oxidative attack of Br2 on the Cd–Se bond of the Cd(OH)(H2O)2–SeH cluster model of CdSe in water, reactants plus 3 explicit H2O, etchant conc. 1 M, multistep oxidative route | r2SCAN-D4/SMD//B3LYP-D4 (remark: this method missed its lab check; the change with temperature is unreliable; rough, as its top isn't a saddle; the metal has fewer neighbors than in many solids, so may react far more easily than its film; the metal may hold too few waters; ωB97M-V's barriers on metals are below measured ones) | log10 of the Eyring rate per bond in s⁻¹ (80 °C, 1 mol/L of etchant): 9.3
the aqueous cleavage of the Zn-O bond of Zn(OH)(H2O)2-OGa(OH)2(H2O) (a cluster model of an oxide of In, Ga, Zn or Sn, such as IGZO or ITO) by HF2⁻, 3 further explicit waters, etchant at 1 mol/L, a path on which the metal first binds the new group | ωB97M-V/C-PCM//B3LYP-D4 (remark: this method missed its lab check; the change with temperature is unreliable; another path, with a much lower barrier, may be taken instead; rough, as its top isn't a saddle; the metal has fewer neighbors than in many solids, so may react far more easily than its film; the metal may hold too few waters; ωB97M-V's barriers on metals are below measured ones; forms with a further bridge, which can be much lower, were left out) | log10 of the Eyring rate per bond in s⁻¹ (80 °C, 1 mol/L of etchant): 9.1
the aqueous cleavage of the Si-Si bond of SiF3-SiH2SiH3 (a cluster model of silicon) by HF, 3 further explicit waters, etchant at 1 mol/L, associative path | r2SCAN-D4/SMD//B3LYP-D4 (remark: this method missed its lab check; the change with temperature is unreliable; B3LYP-D4 and ωB97M-V disagree, so the saddle may be misplaced) | log10 of the Eyring rate per bond in s⁻¹ (80 °C, 1 mol/L of etchant): -0.9
the aqueous cleavage of the Si-N bond of SiF3-N(SiH3)2 (a cluster model of silicon nitride) by HF2⁻, no further explicit waters, etchant at 1 mol/L, associative path | DLPNO-CCSD(T)/CBS//B3LYP-D4 plus ωB97M-V/SMD solvation (remark: this method missed its lab check; the change with temperature is unreliable; with so few waters the barrier may be far off; ωB97M-V's Si-N barriers are far below those from measured etch rates) | log10 of the Eyring rate per bond in s⁻¹ (80 °C, 1 mol/L of etchant): 3.8
aqueous-phase oxidation of the Si-Si bond of Si(OH)3-Si(SiH3)2GeH3 (SiGe cluster model) by HO2⁻, reactants plus 3 explicit H2O, etchant conc. 1 M, multistep oxidative route | PBE0-D3(BJ)/SMD//B3LYP-D4 (remark: this method missed its lab check; the change with temperature is unreliable) | log10 of the Eyring rate per bond in s⁻¹ (80 °C, 1 mol/L of etchant): 6.1
water-induced Hf–O bond scission in aqueous Hf(OH)F2-OHf(OH)3 (a molecular model of HfO2), model with 3 extra explicit waters, bond hydrolysis in pure water | PBE0-D3(BJ)/SMD//B3LYP-D4 (remark: this method missed its lab check; the change with temperature is unreliable; the metal has fewer neighbors than in many solids, so may react far more easily than its film; the metal may hold too few waters; ωB97M-V's barriers on metals are below measured ones; forms with a further bridge, which can be much lower, were left out) | log10 of the Eyring rate per bond in s⁻¹ (80 °C, in pure water): 4.6 | log10 of the Eyring rate per bond in s⁻¹ (160 °C, in pure water): 6.0
the aqueous oxidation of the Si-Ge bond of Si(GeH3)2(OH)-GeH3 (a cluster model of SiGe) by H2O2 with HF, 3 further explicit waters, etchant at 1 mol/L, its parts already together, multistep oxidation | LC-ωPBE-D3(BJ)/SMD//B3LYP-D4 (remark: this method missed its lab check; the change with temperature is unreliable; a structure keeps a stray imaginary mode; ωB97M-V's barriers for Ge and SiGe are far above those from measured etch rates) | log10 of the Eyring rate per bond in s⁻¹ (80 °C, 1 mol/L of preassociated etchant): -4.9
aqueous-phase scission of the germanium–oxygen bond in Ge(OH)3-OGe(OH)3 (a molecular model for GeO2) by the OH⁻ ion, etchant at 1 mol/L, no additional explicit waters, associative path | ωB97M-V/C-PCM//B3LYP-D4 (remark: this method missed its lab check; the change with temperature is unreliable; with so few waters the barrier may be far off) | log10 of the Eyring rate per bond in s⁻¹ (80 °C, 1 mol/L of etchant): 8.1
the aqueous cleavage of the Si-N bond of SiF3-N(SiH3)2 (a cluster model of silicon nitride) by F⁻, no further explicit waters, etchant at 1 mol/L, associative path | ωB97M-V/C-PCM//B3LYP-D4 (remark: this method missed its lab check; the change with temperature is unreliable; rough, as its top isn't a saddle; with so few waters the barrier may be far off; ωB97M-V's Si-N barriers are far below those from measured etch rates) | log10 of the Eyring rate per bond in s⁻¹ (80 °C, 1 mol/L of etchant): -11.3
aqueous cleavage of the Ge-H bond of Ge(GeH3)3-H (a cluster model of germanium) by acid hydrolysis with H3O⁺, adduct-free direct pathway, 1 M etchant, 3 added explicit waters | r2SCAN-D4/SMD//B3LYP-D4 (remark: this method missed its lab check; the change with temperature is unreliable; ωB97M-V's barriers for Ge and SiGe are far above those from measured etch rates) | log10 of the Eyring rate per bond in s⁻¹ (80 °C, 1 mol/L of etchant): -8.5 | log10 of the Eyring rate per bond in s⁻¹ (160 °C, 1 mol/L of etchant): -6.2
aqueous reaction of HF2⁻ and NH4⁺ with Si(NH2)(OH)2-N(SiH3)2 (a model cluster for Si3N4) that breaks the Si–N bond, with 3 extra water molecules treated explicitly, 1 mol L⁻¹ preassembled etchant, via an associative pathway | PBE0-D3(BJ)/SMD//B3LYP-D4 (remark: this method missed its lab check; the change with temperature is unreliable; probably overstates the barrier, as another protonated group would leave first; ωB97M-V's Si-N barriers are far below those from measured etch rates) | log10 of the Eyring rate per bond in s⁻¹ (80 °C, 1 mol/L of preassociated etchant): 6.7
aqueous-phase rupture of the Zr–N linkage in ZrF3-NH2, a molecular model of surface-oxidised zirconium nitride, by HF together with H3O⁺, microsolvated by 3 additional H2O, c(preassociated etchant) = 1 mol/L, entering ligand first adds to the metal center | ωB97M-V/C-PCM//B3LYP-D4 (remark: this method missed its lab check; the change with temperature is unreliable; the metal has fewer neighbors than in many solids, so may react far more easily than its film; the metal may hold too few waters; ωB97M-V's barriers on metals are below measured ones) | log10 of the Eyring rate per bond in s⁻¹ (80 °C, 1 mol/L of preassociated etchant): 2.8